Compound & Symmetry & Theory & Bulk modulus [GPa] \\
\hline
PtRhO2N & P21/c & DFT (r2SCAN) & 270 \\
delafossite CuScO2 & R-3m & DFT (r2SCAN) & 150 \\
ZnBeS2 & Pna21 & DFT (r2SCAN) & 87 \\
Li$_{2}$PdO$_{2}$ & Immm & DFT (r2SCAN) & 102 \\
cubic ZrOS & - & DFT (r2SCAN) & 143 \\
ZrGa$_{2}$Al & I4/mmm & DFT (r2SCAN) & 108 \\
YWN$_{3}$ & Cc & DFT (r2SCAN) & 173 \\
SrBe$_{2}$N$_{2}$ & P-3m1 & DFT (r2SCAN) & 141 \\